First-principles data

Q: What does ωB97M-V//ωB97X-D3(BJ) give for gaseous BMe2⁻ (anion of: dimethylboron)?
A: The ground-state 2S + 1 value is 1.

Task: estimate the ωB97M-V//ωB97X-D3(BJ) result for gaseous Co(NH2NH)Cl.
Answer: 2S + 1 of the lowest-energy spin state 4

Task: estimate the ωB97M-V//PBE0-D3(BJ) result for gaseous Fe(dmae)2 (dmae: 2-dimethylaminoethoxo) (remark: a ground state's spin is unsure).
Answer: spin multiplicity of the lowest-energy spin state 5

Q: What does ωB97M-V//ωB97X-D3(BJ) give for gaseous Al(NH3)⁻ (in loosely held pieces, anion of: amminealuminium)?
A: The ground-state 2S + 1 value is 3.

Task: estimate the ωB97M-V//ωB97X-D3(BJ) result for gaseous FeF2⁻ (anion of: iron difluoride).
Answer: ground-state 2S + 1 value 4

Task: estimate the ωB97M-V//ωB97X-D3(BJ) result for gaseous MoO(NH2)⁻ (anion of: amidooxomolybdenum).
Answer: ground-state 2S + 1 value 3

Task: estimate the ωB97M-V//ωB97X-D3(BJ) result for gaseous Sb(vinyl)⁺ (cation of: vinylantimony).
Answer: ground-state 2S + 1 value 2

Task: estimate the ωB97M-V//ωB97X-D3(BJ) result for gaseous Ti(NH2)⁻ (anion of: amidotitanium).
Answer: ground-state 2S + 1 value 3

Q: What does ωB97M-V//ωB97X-D3(BJ) give for gaseous HfEtCl2⁻ (anion of: dichloro(ethyl)hafnium)?
A: The ground-state 2S + 1 value is 1.

Task: estimate the ωB97M-V//ωB97X-D3(BJ) result for gaseous Ta(O)Me⁻ (anion of: methyloxotantalum).
Answer: ground-state 2S + 1 value 2

Task: estimate the ωB97M-V//PBE0-D3(BJ) result for gaseous ScI2.
Answer: spin multiplicity of the lowest-energy spin state 2

Q: What does ωB97M-V//ωB97X-D3(BJ) give for gaseous Fe(O2CH)2 (name: bis(formato)iron)?
A: The ground-state 2S + 1 value is 5.

Q: What does ωB97M-V//ωB97X-D3(BJ) give for gaseous Ru(C4H6)⁻ (anion of: (butadiene)ruthenium)?
A: The ground-state 2S + 1 value is 2.

Q: What does ωB97M-V//ωB97X-D3(BJ) give for gaseous Ga(CF3) (name: (trifluoromethyl)gallium)?
A: The ground-state 2S + 1 value is 1.

Q: What does ωB97M-V//ωB97X-D3(BJ) give for gaseous H2NO⁻ (anion of: aminoxyl radical)?
A: The ground-state 2S + 1 value is 1.

Q: What does ωB97M-V//ωB97X-D3(BJ) give for gaseous Rh(C2H4)(CO)⁻ (anion of: carbonyl(ethylene)rhodium)?
A: The ground-state 2S + 1 value is 1.